Calculated properties

When SrY2S4 (Pnma) is calculated with r2SCAN meta-GGA, the effective mass of holes in the a direction is 0.51 m_0, the c-axis hole mass m_h,c is 1.6 m_0 and the effective mass of holes in the b direction is 2.6 m_0.
When Ba2InAl4Ge3 (P-4m2) is calculated with r2SCAN meta-GGA, the Al–Ge nearest-neighbor distance is 2.63 Å, the In–Al nearest-neighbor distance is 2.75 Å and the Ba–In nearest-neighbor distance is 3.52 Å.
When C10H6Br2Cl2CuI2N2 (C2/c) is calculated with r2SCAN+rVV10, the absolute value of eQV_zz/h at the chlorine nucleus is 24.6 MHz and the highest-frequency Cl NQR line is 12.6 MHz.
We ran r2SCAN+U on Cu2NiV3(PO4)6 (P1) and found that its average Cu Bader charge is 1.34 e, its average Ni Bader charge is 1.48 e, its average V Bader charge is 2.32 e, its average P Bader charge is 3.90 e and its average O Bader charge is -1.44 e.
We ran r2SCAN+rVV10 on LaHf4Se8 (R-3m) and found that its spectral reflectance R(λ) at 450 nm is 38 %, its spectral reflectance R(λ) at 550 nm is 35 %, its spectral reflectance R(λ) at 633 nm is 25 % and its spectral reflectance R(λ) at 650 nm is 23 %.
We ran r2SCAN+rVV10 on K2AuP (Cmcm) and found that its ratio of bulk modulus to shear modulus is 2.11, its speed of longitudinal sound waves is 3.11 km s⁻¹, its transverse elastic wave velocity v_t is 1.68 km s⁻¹, its average speed of sound is 1.87 km s⁻¹, its Debye temperature θ_D is 185 K and its minimum lattice thermal conductivity κ_min is 0.40 W/(m·K).
When ScPd7Sb2 (I4/mmm) is calculated with r2SCAN meta-GGA, the EFG V_zz (Sc) is -0.19 ×10²¹ V/m², the EFG asymmetry (Sc) is 0.00, the absolute value of eQV_zz/h at the scandium nucleus is 1.03 MHz, the highest-frequency Sc NQR line is 0.221 MHz, the EFG V_zz (Sb) is -7.41 ×10²¹ V/m² and the EFG asymmetry (Sb) is 0.00.
When NbV2B (Cmcm) is calculated with r2SCAN meta-GGA, the Nb 4d orbital occupancy per atom is 4.3, the band center ε_4d − E_F of occupied Nb states is -1.96 eV, the V 3d orbital occupancy per atom is 3.8, the band center ε_3d − E_F of occupied V states is -1.56 eV, the B 2p orbital occupancy per atom is 2.7 and the band center ε_2p − E_F of occupied B states is -2.81 eV.
We ran r2SCAN meta-GGA on PdAg6Zn10 (P-31m) and found that its density of states at the Fermi level is 0.23 per eV per atom.
When Ti2Ni2Ir2GaAl (P-4m2) is calculated with r2SCAN meta-GGA, the interband part of Im ε(ω) at a photon energy of 0.5 eV is 34, the interband part of Im ε(ω) at a photon energy of 0.75 eV is 26, the interband part of Im ε(ω) at a photon energy of 1 eV is 26, the interband part of Im ε(ω) at a photon energy of 1.25 eV is 29, the interband part of Im ε(ω) at a photon energy of 1.5 eV is 33 and the interband part of Im ε(ω) at a photon energy of 2 eV is 25.
We ran r2SCAN meta-GGA on Sr2AlGe (P21/m) and found that its Al–Ge nearest-neighbor distance is 2.62 Å and its Sr–Ge nearest-neighbor distance is 3.32 Å.
We ran r2SCAN+U on FeGeF4 (Pmn21) and found that its F 2p orbital occupancy per atom is 5.7 and its fluorine 2p band centre (filled states only, valence band top at zero) is -4.95 eV.
When Y3Ag2Al4 (C2/m) is calculated with r2SCAN meta-GGA, the ⟨V_Bader⟩(Y) is 16.6 Å³, the ⟨V_Bader⟩(Ag) is 29.3 Å³ and the ⟨V_Bader⟩(Al) is 21.3 Å³.
We ran r2SCAN meta-GGA on NiGa3 (Cmcm) and found that its EFG V_zz (Ni) is 1.41 ×10²¹ V/m², its EFG asymmetry (Ni) is 0.75, its absolute value of eQV_zz/h at the nickel nucleus is 5.50 MHz and its highest-frequency Ni NQR line is 3.00 MHz.
We ran HSE06 hybrid DFT on MgScMoO4 (Imma) and found that its computed minimum direct band gap is 3.25 eV.
When Ta4Nb4Pd (I4/mmm) is calculated with r2SCAN meta-GGA, the Ta 5d orbital occupancy per atom is 3.9, the band center ε_5d − E_F of occupied Ta states is -2.01 eV, the Nb 4d orbital occupancy per atom is 4.3, the band center ε_4d − E_F of occupied Nb states is -1.76 eV, the Pd 4d orbital occupancy per atom is 9.1 and the band center ε_4d − E_F of occupied Pd states is -4.15 eV.
We ran r2SCAN shifted to the HSE06 gap on Rb2SeOF4 (Cmcm) and found that its direct absorption edge (α = 1 μm⁻¹) is 6.88 eV, its computed E_onset − E_g is 0.07 eV, its direct absorption edge (α = 10 μm⁻¹) is 6.92 eV, its α_dir(589 nm) is 0.00 per μm and its ideal PCE at 0.5 μm absorber thickness (direct transitions only) is 0.0 %.
We ran r2SCAN meta-GGA on MgHfRuRh (F-43m) (remark: metallic, and in good metals electrons carry most of the heat) and found that its κ_el at 300 K from the Wiedemann–Franz relation is 89 W/(m·K), its ratio of bulk modulus to shear modulus is 2.14, its speed of longitudinal sound waves is 5.10 km s⁻¹, its transverse elastic wave velocity v_t is 2.74 km s⁻¹, its average speed of sound is 3.06 km s⁻¹, its Debye temperature θ_D is 363 K and its minimum lattice thermal conductivity κ_min is 0.93 W/(m·K).
We ran r2SCAN + spin-orbit coupling on C18H16Ge (C2/c) and found that its valence-band spin splitting is 0.00 meV, its VB spin-splitting coefficient α is 0.00 eV Å, its conduction-band spin splitting Δ_c is 0.00 meV and its conduction-band spin-splitting coefficient α is 0.00 eV Å.
We ran r2SCAN meta-GGA on Mg2Ag7Sn2Bi (Cmmm) and found that its density of states at the Fermi level is 0.33 per eV per atom.
We ran r2SCAN meta-GGA on BaAu6Ge2 (P4/mmm) and found that its real part ε_1 of the complex permittivity for 633 nm light is -5.1 and its ε_2 at 633 nm is 22.
We ran r2SCAN meta-GGA on Sr2LuIrO6 (P21/c) and found that its EFG V_zz (Sr) is -3.95 ×10²¹ V/m², its EFG asymmetry (Sr) is 0.71, its absolute value of eQV_zz/h at the strontium nucleus is 29.1 MHz, its highest-frequency Sr NQR line is 4.64 MHz, its EFG V_zz (Lu) is 1.70 ×10²¹ V/m² and its EFG asymmetry (Lu) is 0.61.
When CaPtAl (Pnma) is calculated with r2SCAN meta-GGA, the DOS at E_F with SOC is 0.43 per eV per atom and the binding energy per atom relative to free atoms (SOC included) is 4.62 eV per atom.
We ran r2SCAN+rVV10 on Rb3KI4 (P2/c) and found that its V/N is 47.3 Å3/atom.